Calculated properties

wurtzite CdS in P63mc | HSE06 | computed E_gap: 2.23 eV [observed: band gap = 2.42 eV (bulk)]
tetragonal BeGeAs2 in I-42d | HSE06 | computed E_gap: 1.30 eV
LaCuBeSi2S7 in P31 | HSE06 | computed E_gap: 2.60 eV
trigonal Zr2Ta2GaB6 in P3m1 | r2SCAN | computed E_gap: 0.00 eV